Calculated properties

With r²SCAN with spin–orbit coupling, we obtain for CaFe2O4-type CaCo2O4 a valence-band spin splitting of 0.00 meV, a valence-band spin-splitting constant of 0.00 eV Å, a spin-orbit-induced spin splitting in the conduction band of 0.00 meV and a CB spin-splitting coefficient α of 0.00 eV Å.
With r²SCAN with spin–orbit coupling, we obtain for Tl3NbSe4 [I-43m] a valence-band spin splitting of 13 meV, a valence-band spin-splitting constant of 0.37 eV Å, a conduction-band split-off energy of 0.22 eV and a spin-orbit-induced spin splitting in the conduction band of 0.00 meV.
Calculations on Ba4Bi2S [I4/mmm] with r²SCAN with spin–orbit coupling yield a valence-band spin splitting of 0.00 meV, a valence-band spin-splitting constant of 0.00 eV Å, a spin-orbit-induced spin splitting in the conduction band of 0.00 meV and a CB spin-splitting coefficient α of 0.00 eV Å.
Calculations on Ag2HgSiS4 [Pmn21] with r²SCAN with spin–orbit coupling yield a valence-band spin splitting of 0.00 meV and a spin-orbit-induced spin splitting in the conduction band of 0.00 meV.